{"compound": "freestanding anatase-phase (I41/amd) TiO₂ nanosheet with (101) faces and 6 cation layers", "system": "(2×1) slab cell, clean, 1 Ba-for-Ti substitution and 1 V_O per 39 Å² surface unit cell, dopants in the surface cation plane", "method": "one-shot HSE06 on r²SCAN+rVV10 orbitals and geometries", "remark": "the same calculation in r2SCAN+rVV10 missed its lab check", "ΔE(Ba, middle → segregated site), negative if favorable [eV per Ba]": -1.680}